compound & space group & case & method & remark & ΔE$_{sub}$ [eV] \\
\hline
hexagonal HfSTe & P$\bar{6}$m2 & Se-on-S substitution, 1 out of 8 & vdW-DF2 & doubtful: it includes the strain energy of another functional's geometry & 0.49 \\
tetragonal Cr$_{2}$Nb$_{2}$CN & P4mm & W-on-Nb substitution (next to 4 C and 1 N), 1 out of 8 & PBEsol & - & 1.03 \\
Cr3Si-type AlNb$_{3}$ & - & Hf-on-Nb substitution, 1 out of 24 & LAK & doubtful: it includes the strain energy of another functional's geometry & 0.11 \\
η2-AlCu & C2/m & Zn substituting for Cu (site 3 of 3), 1 in 15 & MACE-MPA-0 (machine-learned potential) & - & 0.60 \\
trigonal Pd$_{2}$Pt & P$\bar{3}$m1 & Ni-on-Pd substitution (next to 12 Pd), 1 out of 16 & PET-OMat-S (machine-learned potential) & - & 0.13 \\
orthorhombic HgZnSSe & Pmm2 & Al-on-Hg substitution, 1 out of 8 & r²SCAN & doubtful & -1.18 \\
orthorhombic SnHf$_{3}$O$_{8}$ & Immm & Bi-on-Hf substitution (site 1 of 2), 1 out of 6 & LDA & doubtful: it includes the strain energy of another functional's geometry & 8.29 \\
δ-HfN & - & Nb-on-Hf substitution, 1 out of 27 & r²SCAN & doubtful & 1.31 \\
trigonal AlGa$_{2}$In$_{3}$Sb$_{6}$ & P3m1 & Mg-on-In substitution (site 3 of 3), 1 out of 9 & PBE+D3(BJ) & doubtful: it includes the strain energy of another functional's geometry & 0.07 \\
trigonal Y$_{2}$Ge$_{2}$Te$_{5}$ & P$\bar{3}$m1 & Al-on-Ge substitution, 1 out of 8 & rVV10 & - & 0.09 \\
GeP & - & Si-on-P substitution (site 1 of 3) in a sheet, 1 out of 18 & PBE & doubtful: it includes the strain energy of another functional's geometry & 1.52 \\
chalcopyrite ZnSiAs2 & I-42d & Bi substituting for Si, 1 in 8 & PBEsol & - & 1.54 \\
triclinic As$_{3}$SbSe$_{3}$Te$_{3}$ & P1 & Hf-on-As substitution (next to 3 Se and 3 Te), 1 out of 9 & MACE-MPA-0+D3(BJ) (machine-learned potential) & - & -2.69 \\
InGa3Se4 & P3m1 & Sn substituting for In, 1 in 4 & MACE-MPA-0+D3(BJ) (machine-learned potential) & - & 0.22 \\
trigonal AlGaB$_{2}$N$_{4}$ & P3m1 & Zn-on-Ga substitution, 1 out of 4 & PBE & - & 1.73 \\
Zr3Ge3N8 & R-3m & O substituting for N (next to 3 Ge and 1 Zr), 1 in 16 & WC & doubtful: it includes the strain energy of another functional's geometry & -2.19 \\
monoclinic ordered Mg$_{0.2}$Zn$_{0.8}$Te & Cm & Br-on-Te substitution (site 5 of 5), 1 out of 15 & SevenNet-0 (machine-learned potential) & - & -0.42 \\
GaAlO3 & Cm & Cd substituting for Ga (4-fold site), 1 in 6 & PBEsol & - & 4.85 \\
rhombohedral ZrMgSb$_{2}$ & R$\bar{3}$m & Sn-on-Sb substitution, 1 out of 14 & PET-OMAD-S (machine-learned potential) & - & 0.88 \\
orthorhombic ordered SnS$_{1.5}$Se$_{0.5}$ & Ima2 & Bi-on-Sn substitution (next to 4 S and 2 Se), 1 out of 8 & PBE & - & 0.91 \\
diamond-cubic Ge & Fd-3m & Si substituting for Ge, 1 in 32 & PET-OMat-S (machine-learned potential) & - & 0.07 \\
Cs4Au7Sn2 & R-3m & In substituting for Au (6-fold site), 1 in 14 & PBE & doubtful: it includes the strain energy of another functional's geometry & 0.33 \\
GaAlP2 & R3m & Ge substituting for P (next to 1 Al and 3 Ga), 1 in 14 & PET-OMat-S (machine-learned potential) & - & 1.67 \\
rhombohedral TaS$_{2}$ & R$\bar{3}$m & N-on-S substitution (site 2 of 2), 1 out of 16 & PBE+D3(BJ) & - & 0.68 \\